AlInSb2 [R3m, #160], (0001)-plane biaxial strain: +1.5%, cell clamped out of plane by SCAN -> conduction-band effective mass 0.03 m_0
CaSc2ZrO6 [R32] by BLYP -> conduction-band effective mass 0.77 m_0
LuNbO4 [P21] by PW91 -> conduction-band effective mass 1.97 m_0
HfAl2SrO6 [Imm2, #44] by DFT (r2SCAN) -> conduction-band effective mass 1.15 m_0
Ag2In2GeS6 [Cc] by DFT-LDA -> conduction-band effective mass 0.16 m_0
Sn2BiNaO6 [P4mm, #99] by GLLB-SC -> conduction-band effective mass 0.33 m_0
MgZn3S2Se2 [P3m1], at 2 GPa by GLLB-SC -> conduction-band effective mass 0.19 m_0
Pb2LiO6I [Fm-3m, #225] by DFT (PBEsol) -> conduction-band effective mass 0.86 m_0
LiNO3 [R-3c] by DFT (r2SCAN) -> conduction-band effective mass 4.43 m_0
Y4PO4Cl [C2/m, #12] by DFT (PBE) -> conduction-band effective mass 0.46 m_0
In2Hf2O7 [C2/m] by DFT (PBE) -> conduction-band effective mass 0.47 m_0
InTlClBr [P4mm, #99] by DFT-LDA (remark: doubtful) -> conduction-band effective mass 0.16 m_0